{"compound": "SnGe11", "space_group": "Cm", "system": "Bi_Sn, substituted fraction x = 1/4", "method": "DFT-r2SCAN", "a [Å]": 17.81, "unit-cell parameter b [Å]": 4.080, "c [Å]": 8.170, "doped-site bond distance d_avg, averaged over the 4 nearest neighbours [Å]": 2.712, "per-atom volume change ΔV/V_0 [%]": 1.124}
{"compound": "Ta4Al2CN", "space_group": "P-3m1", "method": "DFT-r2SCAN", "a [Å]": 3.016, "c [Å]": 14.21}
{"compound": "Ni4Cu3Al7", "space_group": "Amm2", "system": "Cd_Cu (site 2 of 3), dopant: Cd, 16.7%", "method": "DFT-r2SCAN", "a [Å]": 2.942, "unit-cell parameter b [Å]": 4.135, "c [Å]": 28.93, "doped-site bond distance d_avg, averaged over the 14 nearest neighbours [Å]": 2.765, "per-atom volume change ΔV/V_0 [%]": 3.132}
{"compound": "InGa2As2Sb", "space_group": "Cm", "method": "DFT-HSE06", "a [Å]": 13.96, "unit-cell parameter b [Å]": 4.224, "c [Å]": 5.987, "mass density [g/cm³]": 5.464, "mean nearest-neighbour (NN) spacing [Å]": 2.522, "lattice parameter β (conventional cell) [degrees]": 115.1}
{"compound": "InGa2BP4", "space_group": "R3m", "system": "Zn_Ga (site 2 of 2), substituted fraction x = 1/8", "method": "DFT-r2SCAN", "a [Å]": 3.759, "c [Å]": 37.78, "doped-site bond distance d_avg, averaged over the 4 nearest neighbours [Å]": 2.305, "per-atom volume change ΔV/V_0 [%]": -0.574}
{"compound": "FeCu2Al4", "space_group": "I4/mmm", "system": "Co_Cu, dopant: Co, 10%", "method": "DFT-r2SCAN", "a [Å]": 4.045, "c [Å]": 11.65, "doped-site bond distance d_avg, averaged over the 13 nearest neighbours [Å]": 2.645, "per-atom volume change ΔV/V_0 [%]": -0.677}
{"compound": "beta-MgMoO4", "space_group": "C2/m", "system": "P substituting for Mg (site 1 of 2), 12.5% P", "method": "DFT-HSE06", "a [Å]": 10.21, "unit-cell parameter b [Å]": 9.488, "c [Å]": 7.033, "doped-site bond distance d_avg, averaged over the 6 nearest neighbours [Å]": 2.274, "per-atom volume change ΔV/V_0 [%]": 1.351}
{"compound": "Hf5Al", "space_group": "P-62m", "method": "DFT-r2SCAN", "a [Å]": 5.425, "c [Å]": 4.956, "mass density [g/cm³]": 12.09, "mean nearest-neighbour (NN) spacing [Å]": 3.039, "average distance from Hf to its 12 nearest neighbors [Å]": 3.105}
{"compound": "WP2", "space_group": "C2/m", "system": "Al_W, substituted fraction x = 1/12", "method": "DFT-r2SCAN", "a [Å]": 8.534, "unit-cell parameter b [Å]": 3.218, "c [Å]": 7.432, "doped-site bond distance d_avg, averaged over the 11 nearest neighbours [Å]": 2.741, "per-atom volume change ΔV/V_0 [%]": 0.786}
{"compound": "GeSi13C2", "space_group": "Cm", "system": "P_Si (site 1 of 10), substituted fraction x = 1/26", "method": "DFT-r2SCAN", "a [Å]": 12.76, "unit-cell parameter b [Å]": 7.328, "c [Å]": 6.348, "mean dopant–nearest-neighbour distance [Å]": 1.991, "per-atom volume change ΔV/V_0 [%]": -0.352}
{"compound": "Sc6PtSe5", "space_group": "C2/m", "method": "DFT-r2SCAN", "a [Å]": 6.741, "unit-cell parameter b [Å]": 11.67, "c [Å]": 6.734}
{"compound": "MgCd2ZnSe4", "space_group": "P-42m", "method": "DFT-HSE06", "a [Å]": 5.986, "c [Å]": 5.981}
{"compound": "Li2PbO3", "system": "(010) film, about 14 Å thick", "method": "DFT-PBEsol", "a [Å]": 5.396, "unit-cell parameter b [Å]": 6.190, "mean nearest-neighbour (NN) spacing [Å]": 2.053, "thickness between the outermost atoms [Å]": 12.42}
{"compound": "Ruddlesden-Popper Sr2SnO4", "space_group": "I4/mmm", "method": "DFT-HSE06", "a [Å]": 4.059, "c [Å]": 12.61, "mass density [g/cm³]": 5.719, "mean nearest-neighbour (NN) spacing [Å]": 2.144, "mean nearest-neighbor distance d_NN(Sr) [Å]": 2.404, "measured": "a = 4.037, c = 12.53 Å (K2MgF4 type)"}
{"compound": "La2AuAl7", "space_group": "C222", "system": "Sn_Al (site 5 of 5), substituted fraction x = 1/21", "method": "DFT-PBEsol", "a [Å]": 6.108, "unit-cell parameter b [Å]": 6.128, "c [Å]": 11.10, "doped-site bond distance d_avg, averaged over the 5 nearest neighbours [Å]": 2.757, "per-atom volume change ΔV/V_0 [%]": 1.534}
{"compound": "Ba2ZrGeO6", "space_group": "Fm-3m", "system": "Al substituting for Ge, 1 in 4", "method": "DFT-r2SCAN", "a [Å]": 8.095, "doped-site bond distance d_avg, averaged over the 6 nearest neighbours [Å]": 1.961, "per-atom volume change ΔV/V_0 [%]": 0.273}
{"compound": "Ca2Ir3O8", "space_group": "R-3m", "method": "DFT-r2SCAN", "a [Å]": 6.286, "c [Å]": 15.01}
{"compound": "Sc6IrAg5", "space_group": "Immm", "method": "DFT-r2SCAN", "a [Å]": 4.766, "unit-cell parameter b [Å]": 6.789, "c [Å]": 14.32}
{"compound": "V6CrGa", "space_group": "Pm-3", "method": "DFT-r2SCAN", "a [Å]": 4.710, "mass density [g/cm³]": 6.791, "mean nearest-neighbour (NN) spacing [Å]": 2.365, "average distance from V to its 14 nearest neighbors [Å]": 2.737}
{"compound": "Pb7Se5Te2", "space_group": "C2/m", "system": "Ga_Pb (site 1 of 4), substituted fraction x = 1/21", "method": "DFT-PBEsol", "a [Å]": 7.546, "unit-cell parameter b [Å]": 4.362, "c [Å]": 25.10, "doped-site bond distance d_avg, averaged over the 6 nearest neighbours [Å]": 2.877, "per-atom volume change ΔV/V_0 [%]": -1.339}
{"compound": "BaSrHfZrO6", "space_group": "P21", "system": "Sc_Ba, substituted fraction x = 1/4", "method": "DFT-PBEsol", "a [Å]": 5.833, "unit-cell parameter b [Å]": 5.797, "c [Å]": 8.194, "per-atom volume change ΔV/V_0 [%]": -1.353}
{"compound": "Pt4CuSn", "space_group": "C2/m", "method": "DFT-r2SCAN", "a [Å]": 4.507, "unit-cell parameter b [Å]": 9.524, "c [Å]": 4.469, "mass density [g/cm³]": 17.10, "mean nearest-neighbour (NN) spacing [Å]": 2.699, "lattice parameter β (conventional cell) [degrees]": 102.9}
{"compound": "NbW4CN4", "space_group": "P3m1", "system": "P_N (site 3 of 4), dopant: P, 8.33%", "method": "DFT-r2SCAN", "a [Å]": 2.926, "c [Å]": 14.47, "doped-site bond distance d_avg, averaged over the 6 nearest neighbours [Å]": 2.376, "per-atom volume change ΔV/V_0 [%]": 3.277}
{"compound": "Sn3Ge8C3", "space_group": "Cm", "method": "DFT-PBEsol", "a [Å]": 6.603, "unit-cell parameter b [Å]": 3.812, "c [Å]": 22.29}